Computed values

We ran transition-state theory on rev-vdW-DF2//r2SCAN+rVV10 on the etch step (*NH)(*O)2SiF + H2O(g) → (*NH)(*O)SiF(OH) + *OH (H2O breaking the Si-O back bond; NH in place of one of the site's O neighbours) on α-cristobalite SiO2(101) with 4.9 single silanols per nm² (1.63 nm² cell) (remark: r2SCAN+rVV10 missed its lab check on barriers; a higher saddle may lie on the way) and found that its log10 of the forward rate per vacant site (s⁻¹) from the gas at a reactant partial pressure of 1 Torr and 25 °C is -15.6, its log10 of the forward rate per vacant site (s⁻¹) from the gas at a reactant partial pressure of 1 Torr and 250 °C is -8.2, its log10 of the forward rate per vacant site (s⁻¹) from the gas at a reactant partial pressure of 1 Torr and 600 °C is -4.2, its log10 of the forward rate constant (s⁻¹) at 25 °C, starting from the adsorbed reactant is -15.0, its log10 of the forward rate constant (s⁻¹) at 250 °C, starting from the adsorbed reactant is -3.6 and its log10 of the forward rate constant (s⁻¹) at 600 °C, starting from the adsorbed reactant is 2.5. We ran PBEsol ΔSCF on r2SCAN+rVV10 geometries on a Mo atom (in F5Mo; bonded to 5 F, and to Co of the surface) of reacted MoF6 (split into F5Mo (on Co) and F (on Co)) on clean Co(0001) (coverage 1.19 per nm²) (remark: not checked against measurements; other products may be lower; about the mean of a spin-split line; less sure for a transition metal in a compound) and found that its XPS chemical shift of Mo 3d5/2 vs. Mo bonded to 6 F in MoF6(g) (adsorbate-free surface work function added) is -7.96 eV. We ran rev-vdW-DF2 on a HfSe2 monolayer on a polar CuInP2Se6 monolayer (√3×√3 on 1×1 cells, rotated by 30°, the polar layer strained to fit, the polar layer's dipole away from HfSe2, which lies on its side without the Cu) (remark: not checked against measurements) and found that its VBM relative to the vacuum level above is -5.684 eV and its conduction band edge with respect to the vacuum level above the slab is -5.193 eV. We ran BEEF-vdW on rescaled rev-vdW-DF2 geometries on hafnium replacing one host atom in the outermost plane of the rhodium (100) surface (remark: the same calculation in rev-vdW-DF2 missed its lab check on pure metals) and found that its energy to replace one rhodium atom with hafnium using the elemental solids as reservoirs is -2.35 eV and its seg. energy (ref. like site at depth 3.7 Å, negative favors this site) is -0.01 eV. When gaseous [BH2(OiPr)]2 is calculated with PBE0-D3(BJ), the d_min(B-H), central atom to ligand is 1.201 Å, the longest B-H bond length, centre to ligand is 1.211 Å, the central-atom-to-ligand B-O distance is 1.538 Å, the q(B) of the central atom, IAO is 0.06 e, the atoms-in-molecules (AIM) charge of the central B atom is 2.06 e and the d(M···M), M = central atom is 2.164 Å. We ran TASK on r2SCAN geometries on Ia-3 In2O3 with 9.5×10²⁰ H atoms/cm³ occupying 2.08% of the O positions (periodic array of neutral dopants, at the undoped r2SCAN lattice, no spin-orbit coupling) (remark: not checked against measurements) and found that its EF − E_CBM of the pure host at equal electron concentration with a homogeneous compensating background charge is 1.119 eV. We ran PBEsol on HSE06 geometries on Fe on Sn's site in rutile SnO2 (space group P42/mnm) (charge +1, spin 3/2, about D2h symmetry) (remark: the ground state is unsure) and found that its integrated spin density summed over all Fe sites is 2.38 electrons, its integrated spin density summed over all O sites is 0.59 electrons and its integrated spin density summed over all Sn sites is 0.03 electrons. When the AlF3/Mo(111) adsorption system is calculated with detailed balance with unit sticking on optB88-vdW//rev-vdW-DF2 (remark: the same calculation in rev-vdW-DF2 missed its lab check on binding energies), the log10 of the rate constant for desorption in s⁻¹ at 200 °C is -16.4, the log10 of the rate constant for desorption in s⁻¹ at 300 °C is -10.6 and the log10 of the rate constant for desorption in s⁻¹ at 400 °C is -6.6. When bis(ethylcyclopentadienyl)ruthenium adsorbed on a full inhibitor layer of acetic acid (bound by AcOH → C2H3O2* + ½ H2; 7.6 per nm²), less one molecule per cell, on clean Ru(0001) (1.57 nm² cell) is calculated with r2SCAN+rVV10 (remark: not checked against measurements), the molecular adsorption energy (negative if bound) is -0.65 eV. We ran LAK on r2SCAN geometries on an O atom (bonded to 3 In and 1 Zn at 2.07 to 2.22 Å) in amorphous oxide with a metal composition of In:Ga:Zn = 5:1:6 (defect-free, quenched sample 3) (remark: such values missed their lab check; a learned potential made the glass) and found that its ¹⁷O quadrupole coupling C_Q (eQV_zz/h) is 2.87 MHz. We ran r2SCAN+rVV10 on α-PbO2-type TiO2 with 1 Er for Ti and 1 F for O in 8 formula units (lowest arrangement found, stress-free, space group P1) (remark: not checked against measurements; the α-PbO2-type cell's phonons weren't tested) and found that its average Ti bond length is 1.936 Å, its Ti effective coordination number is 5.3, its average Er bond length is 2.174 Å and its Er effective coordination number is 5.8. When the reaction As (adatom) + Sb (top layer) → As (top layer) + Sb (adatom) (incorporation of an adatom) on clean Si(001)-(2×1) surface with Sb as the topmost atomic layer (2.36 nm² cell) is calculated with RPBE//r2SCAN+rVV10 (remark: not checked against measurements), the incorporation energy (negative if favorable) is -0.49 eV.